Computed values

When a (11-20)-oriented slab of diyttrium carbide (thickness: approx. 7 Å) is calculated with PBE, the unit-cell parameter a is 6.234 Å, the lattice parameter b is 6.469 Å, the mean NN distance is 2.291 Å and the distance between the outermost atomic planes is 5.372 Å. When the (010) surface of MgZn2O3 (Imm2) (14.7 Å film) is calculated with rigid-ion Morse (force field), the surface energy per unit area is 1.28 J m⁻². When the hexagonal diamond silicon (11-20) surface (hydrogen-terminated film, 7.6 Å thick) is calculated with LAK, the E_vac − E_VBM is 5.20 eV. When a (010)-oriented surface of Ti5Nb intermetallic (Cm, no. 8) (thickness t = 8.5 Å) is calculated with PBE, the mean NN distance is 2.741 Å, the slab thickness between the outermost nuclei is 7.303 Å and the min. internuclear distance is 2.644 Å.